Calculated properties

HfO2 [Pca21], C on O's site next to Zr on Hf's site, charge -1, spin 1/2, on the O site with 4 Hf at a mean 2.18 Å, about C1 symmetry, nucleus: O with 3 Hf at 2.08 to 2.12 Å, 4.26 Å from the atom with the most spin / PBEsol on HSE06 geometries (remark: this charge is never the stable one; the electron may be partly the host's own) / isotropic ¹⁷O hyperfine constant A_iso: -8.36 MHz / anisotropic ¹⁷O hyperfine coupling constant b (A∥ = a + 2b): -3.28 MHz / electric quadrupole interaction constant eQV_zz/h of O-17: 1.62 MHz / Voronoi atomic spin population ρ: 0.020 electrons
tetragonal TiSrO3 [I4/mcm], V_O–Mg_Ti pair, charge +1, spin 1/2, on the O site with 4 Sr and 2 Ti at a mean 2.49 Å, about C1 symmetry, nucleus: O with 2 Ti at 1.90 to 2.05 Å and 2 Sr at 2.62 to 2.68 Å, 2.85 Å from the atom with the most spin / PBEsol on HSE06 geometries (remark: this charge is never the stable one; some of the distortion may be the host's own) / isotropic ¹⁷O hyperfine constant A_iso: -3.34 MHz / anisotropic ¹⁷O hyperfine coupling constant b (A∥ = a + 2b): -7.46 MHz / electric quadrupole interaction constant eQV_zz/h of O-17: -1.14 MHz / Voronoi atomic spin population ρ: 0.048 electrons
monoclinic ZrO2 [P2_1/c], V_O–La_Zr pair, charge +2, spin 1/2, on the O site with 3 Zr at a mean 2.09 Å, about C1 symmetry, nucleus: O with 3 Zr at 2.04 to 2.16 Å, 2.77 Å from the atom with the most spin / DD-PBE0 on HSE06 geometries / isotropic ¹⁷O hyperfine constant A_iso: -6.34 MHz / anisotropic ¹⁷O hyperfine coupling constant b (A∥ = a + 2b): -7.20 MHz / electric quadrupole interaction constant eQV_zz/h of O-17: -0.92 MHz / Voronoi atomic spin population ρ: 0.041 electrons
α-Al2O3 [R-3c], Ca_Al center, charge +2, spin 3/2, about C3 symmetry, nucleus: O with 4 Al at 1.88 to 2.13 Å and 1 O at 2.14 Å, with the most spin, mean of 3 alike / PBEsol on HSE06 geometries (remark: the ground state is unsure) / isotropic ¹⁷O hyperfine constant A_iso: -11.3 MHz / anisotropic ¹⁷O hyperfine coupling constant b (A∥ = a + 2b): -19.9 MHz / electric quadrupole interaction constant eQV_zz/h of O-17: -5.86 MHz / Voronoi atomic spin population ρ: 0.373 electrons